Compound & Case & Theory & Remark & Atom-to-atom spread (1σ) of the initial-state In 1s shift [eV] & Lowest initial-state In 1s BE shift relative to the site average [eV] & Initial-state EB,max − ⟨EB⟩ for the In 1s level of these atoms [eV] \\
\hline
non-crystalline In-Ga oxide of metal composition In:Ga = 3:1 & 54 In atoms, sample 2, generated by quenching, no defect introduced & r²SCAN & not checked against measurements; a learned potential made the glass & 0.26 & -0.59 & 0.61 \\
amorphous In-Ga-Zn oxide (In:Ga:Zn = 4:1:1) & 48 In atoms, defect-free, quenched sample 4 & r²SCAN & not checked against measurements; a learned potential made the glass & 0.31 & -0.80 & 0.63 \\
non-crystalline In-Zn oxide of metal composition In:Zn = 1:2 & 24 In atoms, sample 2, generated by quenching, no defect introduced & r²SCAN & not checked against measurements; a learned potential made the glass & 0.24 & -0.59 & 0.55 \\
am-InGaZnO₄ & 24 In atoms, sample 2, generated by quenching, no defect introduced & r²SCAN & not checked against measurements; a learned potential made the glass & 0.22 & -0.35 & 0.47 \\
a-InGaZnO (In:Ga:Zn = 2:1:1) & 36 In atoms, sample 7, generated by quenching, no defect introduced & r²SCAN & not checked against measurements; a learned potential made the glass & 0.28 & -0.48 & 0.50 \\
a-InGaZnO (In:Ga:Zn = 1:4:1) & 12 In atoms, sample 1, generated by quenching, no defect introduced & r²SCAN & not checked against measurements; a learned potential made the glass & 0.27 & -0.64 & 0.33 \\